r2SCAN on r2SCAN+rVV10 geometries gives a surface Ni atom (bonded to 5 Si, and to I of the adsorbate; level with the adsorbate-free surface's top heavy atom) beside intact adsorbed SiI4 on bare NiSi(010), in the setting Pnma, whose b is the shortest axis (coverage 0.89 per nm²) (remark: the thin slab distorts; the surface is metastable, as it has a lower form; partly dissociated, with a bond stretched by over 18%; at best metastable, as a reacted form is lower) a ground-state Bader charge of Ni of -0.17 e and a net Bader charge of the core-ionized nickel atom, core-hole charge included of 0.14 e.